thermal ALD of RuAl on Al-terminated RuAl(100) using Ru(acac)3 followed by AlH(CH3)2 (doses: 10 Pa for 2 s then 100 Pa for 10 s, with 5 s purges, acac: acetylacetonate) was studied in a mean-field microkinetic model on optB88-vdW//rev-vdW-DF2 (worse than guessing on published processes) (remark: this model missed its lab check; the model has no sink for the precursor's carbon, so any that stays limits growth; saturation is unsure, as dense layers rebuild the surface; no growth of RuAl, with solid C favoured; that may be false, as this functional puts deposition too far uphill), where its net number of Al atoms deposited per unit area per cycle at 100 °C equals 0.00 atoms/nm² and its net number of Ru atoms deposited per unit area per cycle at 100 °C equals 0.00 atoms/nm². Within a mean-field microkinetic model on optB88-vdW//rev-vdW-DF2 (worse than guessing on published processes), thermal ALD of CoAl on Al/Co-terminated CoAl(110) from Co(iPr-amd)2, then Al(CH3)3 (doses: 10 Pa for 2 s then 100 Pa for 10 s, with 5 s purges, iPr-amd: N,N'-diisopropylacetamidinate) (remark: this model missed its lab check; the precursor already loosens a ligand as it lands; the model has no sink for the precursor's carbon, so any that stays limits growth; no growth of CoAl, with solid C favoured; that may be false, as this functional puts deposition too far uphill) is found to have a net number of Al atoms deposited per unit area per cycle at 100 °C of 0.00 atoms/nm², a net number of Co atoms deposited per unit area per cycle at 100 °C of 0.00 atoms/nm², a net number of Al atoms deposited per unit area per cycle at 200 °C of 0.00 atoms/nm², a net number of Co atoms deposited per unit area per cycle at 200 °C of 0.00 atoms/nm², a net number of Al atoms deposited per unit area per cycle at 300 °C of 0.00 atoms/nm² and a net number of Co atoms deposited per unit area per cycle at 300 °C of 0.00 atoms/nm². thermal ALD of Al3Sc on Al/Sc-terminated Al3Sc(111) from Sc(Me-amd)Cp2, then AlH3(N(CH3)3) (doses: 10 Pa for 2 s then 100 Pa for 10 s, with 5 s purges, Me-amd: N,N'-dimethylacetamidinate) was studied in a mean-field microkinetic model on optB88-vdW//rev-vdW-DF2 (worse than guessing on published processes) (remark: this model missed its lab check; the model has no sink for the precursor's carbon, so any that stays limits growth; saturation is unsure, as dense layers rebuild the surface; the cycles deposit an excess of the co-reactant's metal, with solid AlN favoured; the co-reactant alone keeps depositing its own metal), where its net number of Al atoms deposited per unit area per cycle at 100 °C equals 29000 atoms/nm², its net number of Sc atoms deposited per unit area per cycle at 100 °C equals 0.00 atoms/nm², its net number of Al atoms deposited per unit area per cycle at 200 °C equals 1.5e+06 atoms/nm² and its net number of Sc atoms deposited per unit area per cycle at 200 °C equals 0.00 atoms/nm². thermal ABC-type ALD of Al3Ti (A = TiF4, B = Al(CH3)2Cl, C = H2) on Al-terminated Al3Ti(110) (doses: 10 Pa for 2 s then 100 Pa for 10 s then 100 Pa for 10 s, with 5 s purges) was studied in a mean-field microkinetic model on rev-vdW-DF2 (worse than guessing on published processes) (remark: this model missed its lab check; saturation is unsure, as dense layers rebuild the surface; growth, off the film's composition, with solid C favoured; the amount may depend on the film's assumed reach; the co-reactant alone keeps depositing its own metal; the outcome rests on a by-product's vapour pressure, which is very unsure), where its net number of Al atoms deposited per unit area per cycle at 400 °C equals 15 atoms/nm² and its net number of Ti atoms deposited per unit area per cycle at 400 °C equals 0.74 atoms/nm². thermal ALD of RhAl on Al/Rh-terminated RhAl(110) from [RhCl(PF3)2]2, then Al(CH3CH(CH2)CH3)3 (doses: 10 Pa for 2 s then 100 Pa for 10 s, with 5 s purges) was studied in a mean-field microkinetic model on r2SCAN+rVV10//rev-vdW-DF2 (worse than guessing on published processes) (remark: this model missed its lab check; growth from the precursor alone may be false; saturation is unsure, as dense layers rebuild the surface; self-limited growth, with solid C favoured), where its net number of Al atoms deposited per unit area per cycle at 200 °C equals 17 atoms/nm² and its net number of Rh atoms deposited per unit area per cycle at 200 °C equals 17 atoms/nm². thermal ALD of CuAl2 on Al-terminated θ-CuAl2(001) from Cu(acac)2, then Al(CH3CH(CH2)CH3)3 (doses: 10 Pa for 2 s then 100 Pa for 10 s, with 5 s purges, acac: acetylacetonate) was studied in a mean-field microkinetic model on rev-vdW-DF2 (worse than guessing on published processes) (remark: this model missed its lab check; the precursor already loosens a ligand as it lands; the model has no sink for the precursor's carbon, so any that stays limits growth; saturation is unsure, as dense layers rebuild the surface; no growth of CuAl2, with solid Al2O3 favoured; that may be false, as this functional puts deposition too far uphill; the co-reactant alone keeps depositing its own metal), where its net number of Al atoms deposited per unit area per cycle at 200 °C equals 0.00 atoms/nm², its net number of Cu atoms deposited per unit area per cycle at 200 °C equals 0.00 atoms/nm², its net number of Al atoms deposited per unit area per cycle at 300 °C equals 0.00 atoms/nm² and its net number of Cu atoms deposited per unit area per cycle at 300 °C equals 0.00 atoms/nm².